Simulation summary

Q: What does r2SCAN meta-GGA give for the (001) surface of Ca3SiO in Pnma (ending in 2 Ca over Ca, from the bulk band edges) (remark: The ionisation energy lies outside the usual range, so it may be wrong)?
A: The ionization potential (IP) is 1.72 eV.

Task: estimate the r²SCAN with HSE06 band edges result for a Co dopant on a Mo site in Y2Mo4O15 in P2_1/c (4e site (0.12, 0.1, 0.16)).
Answer: (-1/-2) level relative to the valence band maximum 3.14 eV, (-1/-2) level's depth below the conduction band minimum 1.66 eV, (-2/-3) level relative to the valence band maximum 4.46 eV and (-2/-3) level's depth below the conduction band minimum 0.34 eV

Q: What does r2SCAN meta-GGA give for Y11Ni4In9(1 1 0) in Cmmm (outermost layer half a plane of Y, subsurface YIn)?
A: The mean in-plane tensile surface stress is 0.9 N/m.

Task: estimate the r2SCAN meta-GGA result for ZrMnSi2(0 0 1) in Immm (outermost layer Si, subsurface Si and 4 Mn).
Answer: work function Φ 4.81 eV

Task: estimate the DD-RSH-CAM result for a Nb dopant on a Ti site in CuTiPSe5 in P-1 (Wyckoff site 2i, x = 0.23, y = 0.5, z = 0.5).
Answer: (+1/0) level relative to the valence band maximum 0.06 eV and (+1/0) level's depth below the conduction band minimum 1.09 eV

Task: estimate the r²SCAN+rVV10 result for BaMn2Bi2(0 0 1) in I4/mmm (outermost layer half a plane of Ba, subsurface Bi).
Answer: perpendicular relaxation of the outermost barium atoms away from the slab's central plane -0.68 angstrom

Task: estimate the r²SCAN+rVV10 result for a neutral Sn vacancy defect in chalcopyrite ZnSnSb2 (Sn-rich regime) (remark: ends as Sb on Sn's site beside a vacancy of Sb).
Answer: variation of the total magnetic moment 0.0 μB

Task: estimate the HSE06 hybrid DFT result for tetragonal YNbO4(1 1 2) (outermost layer O, subsurface 2 O, from the bulk band edges).
Answer: ionization potential (IP) 8.45 eV